PBEsol gives NiCr2TiO6 (R3, no. 146) a bulk elastic modulus of 223 GPa.
EAM (force field) gives CoAg4Ni3 (Pm, no. 6) a bulk elastic modulus of 123 GPa.
PET-OMAD-S (machine-learned potential) gives Al3N2P (Cmc21, no. 36) a bulk elastic modulus of 148 GPa.
PET-MAD-S 1.6 (machine-learned potential) gives InGa3Al4As8 (C2, no. 5) a bulk elastic modulus of 65 GPa.
PBEsol predicts that Lu6Zn4CdSi (Cmmm, no. 65) has a bulk elastic modulus of 76 GPa.
PBEsol gives FrCrTe2 (R-3m, no. 166) (in the FrCrSe2 lattice) a bulk elastic modulus of 83 GPa.
PET-OMAD-S (machine-learned potential) gives HfZr2Zn3 (I4/mmm, no. 139) (I4/mmm ordering, 67% unlike pairs) a bulk elastic modulus of 114 GPa.
PBEsol predicts that HfZr2Pt4Ge4 (Immm, no. 71) (in the HfZr2Ni4Ge4 lattice) has a bulk elastic modulus of 344 GPa.
BEEF-vdW gives SiSb4Se7 (P-3m1, no. 164) a bulk elastic modulus of 18 GPa.
SevenNet-0 (machine-learned potential) gives CsLi2Cl3 (P-4m2, no. 115) (in the CsLi2Br3 lattice) a bulk elastic modulus of 5 GPa.
PET-OMAD-S (machine-learned potential) predicts that BeZn4Se5 (I-4, no. 82) has a bulk elastic modulus of 65 GPa.
PBEsol predicts that Hf3Ru2Ni (I4/mmm, no. 139) (I4/mmm ordering, 67% unlike pairs) has a bulk elastic modulus of 194 GPa.
PBEsol predicts that CsHg2GaTe4 (I222, no. 23) has a bulk elastic modulus of 14 GPa.
r2SCAN+D3(BJ) gives C14H8Te2 (P21/c, no. 14) a bulk elastic modulus of 9 GPa.
r2SCAN gives Cu2NiSn (P4/nmm, no. 129) a bulk elastic modulus of 145 GPa.
MACE-MPA-0+D3(BJ) (machine-learned potential) gives Ag2CdGeSe3Te (Cm, no. 8) a bulk elastic modulus of 42 GPa.
r2SCAN gives CaNi2GeSi (P4/nmm, no. 129) a bulk elastic modulus of 114 GPa.
MACE-MPA-0 (machine-learned potential) gives Ca3Al3Si2NbO14 (P321, no. 150) a bulk elastic modulus of 101 GPa.
SG4 gives Hg2Be4Se3Te3 (P3m1) a bulk elastic modulus of 57 GPa.
SevenNet-l3i5 (machine-learned potential) predicts that SrScNi2Ga2 (P-3m1, no. 164) has a bulk elastic modulus of 65 GPa.
CHGNet 0.3.0 (machine-learned potential) gives Ca6CrSO7 (F-43m, no. 216) a bulk elastic modulus of 76 GPa.
PBEsol predicts that TaNb4W5 (P4/mmm) has a bulk elastic modulus of 253 GPa.
AM05 predicts that RbKZnS (F-43m, no. 216) has a bulk elastic modulus of 19 GPa.
PBEsol predicts that AgAu4Sn (F-43m, no. 216) has a bulk elastic modulus of 123 GPa.
PET-OMAD-S (machine-learned potential) gives LuLi4 (I4/m, no. 87) a bulk elastic modulus of 18 GPa.
MACE-MPA-0 (machine-learned potential) gives MgCd2Sc6Pb3 (C2/m, no. 12) a bulk elastic modulus of 57 GPa.
r2SCAN gives Ni5S (C2/m, no. 12) a bulk elastic modulus of 198 GPa.
MACE-MPA-0 (machine-learned potential) gives PtPd5 (C2/m) a bulk elastic modulus of 163 GPa.
MACE-MPA-0 (machine-learned potential) predicts that Ca3RuO6 (C2/m, no. 12) has a bulk elastic modulus of 109 GPa.
PET-OMat-S (machine-learned potential) predicts that MnWP2 (P63/mmc, no. 194) has a bulk elastic modulus of 166 GPa.
PBEsol predicts that Zr4IrRh3As4 (P-43m, no. 215) has a bulk elastic modulus of 166 GPa.
PBEsol gives MgZn3Te4 (P-4m2) a bulk elastic modulus of 46 GPa.